* SiH4 adsorbed on α-cristobalite SiO2(101) with 4.9 single silanols per nm², coverage 0.61 per nm², intact: r2SCAN+rVV10 (remark: this method missed its lab check) electronic adsorption energy ΔE_ads, exothermic negative -0.22 eV
* H-precovered Mo(110) (10.7 H per nm²) with adsorbed MoCl5, 1.12 nm² cell: optB88-vdW//rev-vdW-DF2 (remark: the same calculation in rev-vdW-DF2 missed its lab check on clean surfaces; the layer rearranges into a higher form than its reference, and a lower one may exist; an adsorbed state may be short-lived; it may split as it lands; a ligand has nearly left the adsorbed molecule) adsorbate binding energy (negative = attractive) -4.64 eV, adsorption energy penalty vs. the clean surface (positive = weaker binding) 1.53 eV
* CH2F2 on Si(100)(2×1) with a single OH and a single H on each dimer, the OH groups aligned on one side of the row, coverage 0.85 per nm², intact: RPBE-D3//r2SCAN+rVV10 (remark: not checked against measurements) electronic adsorption energy ΔE_ads, exothermic negative -0.21 eV
* Si2H6 adsorbed on amorphous Si3N4 with 4.3 NH2 and 4.3 NH per nm², coverage 0.86 per nm², intact: rev-vdW-DF2//r2SCAN+rVV10 (remark: not checked against measurements; one small patch, and a learned potential made the glass; the surface is metastable, as it has a lower form) electronic adsorption energy ΔE_ads, exothermic negative -0.46 eV
* trisilylamine adsorbed on hydroxylated α-Al2O3(0001), with 15.3 bridging OH per nm², coverage 0.73 per nm², intact: ωB97M-V//r2SCAN+rVV10 (remark: not checked against measurements) electronic adsorption energy ΔE_ads, exothermic negative -0.66 eV
* CH3 over Ru(0001) partly covered by a (2×2) O adlayer of one-quarter monolayer in hcp threefold hollows, coverage 0.99 per nm², intact: vdW-DF2 (remark: not checked against measurements) electronic adsorption energy ΔE_ads, exothermic negative -1.31 eV
* H2S adsorbed on bare amorphous HfO2, coverage 0.84 per nm², intact: HSE06-D3//r2SCAN+rVV10 (remark: not checked against measurements; one small patch, and a learned potential made the glass; at best metastable, as a reacted form is lower in r2SCAN+rVV10) electronic adsorption energy ΔE_ads, exothermic negative -1.15 eV